transition-state theory on optB88-vdW//r²SCAN+rVV10 run on clean Mo(110) surface, reaction Mo(C6H6)2 → C12H11Mo* + H* (by C-H scission), surface cell area 1.12 nm², p = 10 Pa (remark: r2SCAN+rVV10 missed its lab check on sticking probabilities; a structure isn't fully relaxed; crowded by its periodic images) finished: lg of the reactive collision probability at the surface at 250 °C = 0.0
rev-vdW-DF2 on r²SCAN+rVV10 geometries run on bond-switch-generated a-SiO2 of normal density, one NH3 molecule, guest in the most stable position of one cell, its centre 2.31 Å from the nearest atom of the empty glass, nearest guest–host pair N–Si at 2.05 Å (remark: not checked against measurements; the glass is a bond-switching model) finished: energy of solution from the gas phase (negative if energetically favourable) = -0.61 eV
ωB97M-V//r²SCAN+rVV10 run on amorphous Si3N4 with 4.3 NH2 and 4.3 NH per nm², reaction Ru(tmm)(CO)3 → RuC7H6O3(NH2)* (in which the surface's Si-N bond parts, with what it took from the surface in brackets; Ru(tmm)(CO)3 = tricarbonyl(trimethylenemethane)ruthenium), 1.16 nm² cell (remark: not checked against measurements; its edge-sharing tetrahedra may be unusually reactive; one patch of a glass that a learned potential made; the slab has a lower form) finished: reaction energy to the adsorbed products, relative to the separated reactants = -0.58 eV
DFT-r2SCAN run on amorphous InGaZnO4 of low density (5.24 g/cm³), Ga atom (bonded to 4 O; to 5 O without the defect; 2.60 Å from the defect) at an O vacancy holding one H (charge -1; as H on metal; the missing O was bonded to 1 In, 2 Ga and 1 Zn; nearest metals Zn at 1.6 Å, In at 2.0 Å, Ga at 2.3 Å, In at 3.2 Å and Ga at 3.4 Å) (remark: such values missed their lab check; a learned potential made the glass; it may ionize in a larger cell; metals trap two of the electrons, and in HSE06 such forms are almost never as stable as charge +1; the sign means little, as η is near 1) finished: ⁷¹Ga quadrupole coupling C_Q (eQV_zz/h) = -20.7 MHz, EFG asymmetry parameter η = 0.90
DFT-r2SCAN run on cubic titanium nitride (Fm-3m, #225), constant hydrostatic P = 8 GPa, tension ∥ [111], other σ_ij relaxed, σ and ε referenced to the state under P alone (remark: past the first instability in r2SCAN) finished: shortest interatomic distance d(Ti–N) at the highest stress for pairs that were neighbours before straining = 2.37 Å, longest Ti-N distance at maximum stress among pairs that are neighbours in the undeformed lattice = 2.37 Å
PBEsol + Landauer transport run on the (11-21) twin boundary in WC-type WC (remark: the same calculation in r2SCAN missed its lab check on pure metals' clean boundaries) finished: resistance–area product (RA) = 4.39 fΩ m², mean electron reflectance = 57.4 %, ballistic Landauer conductance per unit area = 0.1308 ×10¹⁵ S/m²
transition-state theory on rev-vdW-DF2//r²SCAN+rVV10 run on clean Cu(111) surface, reaction Hf(NMe2)4 → C8H23HfN4* + H* (by C-H scission; Hf(NMe2)4 = tetrakis(dimethylamido)hafnium) at a full inhibitor layer of iodoethane (bound by EtI → C2H5* + I*; 2.7 per nm²), surface cell area 1.48 nm², p = 10 Pa (remark: not checked against measurements; a product has no bond to the surface, and might desorb; assumes that the H is carried off; the inhibitors move aside, over an unknown barrier; with estimated vibrations) finished: log₁₀ of the net reaction rate per surface site (s⁻¹) at 150 °C, side reactions ignored = -9.6, log₁₀ of the net reaction rate per surface site (s⁻¹) at 250 °C, side reactions ignored = -8.8, log₁₀ of the net reaction rate per surface site (s⁻¹) at 350 °C, side reactions ignored = -8.3
ωB97M-V/SMD//B3LYP-D4 run on the aqueous cleavage of the Si-H bond of Si(OSiH3)3-H (a cluster model of silicon's native oxide) by F⁻ with NH4⁺, 3 further explicit waters, etchant at 1 mol/L, its parts already together, associative path (remark: this method missed its lab check) finished: electronic energy of the entrance-channel complex relative to the separated-reactant asymptote = -43.1 kJ/mol, ΔE‡_el (separated reactants → TS1, Si-F bond formation) = -34.5 kJ/mol, electronic energy ΔE of the addition intermediate referenced to the free reactants = -46.9 kJ/mol, electronic energy of the second transition state relative to the separated reactants (Si-H breaks and 2 H transfers) = 19.9 kJ/mol, electronic energy of the exit-channel complex relative to the separated-reactant asymptote = -112.9 kJ/mol